| Formula | Method | Remark | Y 3d5/2 binding energy (interior line, about 4 Å deep, referenced to the vacuum level, calibrated to one measured line) [eV] |
|---|---|---|---|
| fluorinated bixbyite Y2O3(111) at a bridging F coverage of 3.1 nm⁻² | r²SCAN ΔSCF on r²SCAN+rVV10 geometries | its lab check passed, but had no case like this; its calibration, in a metal, may not carry over | 160.91 |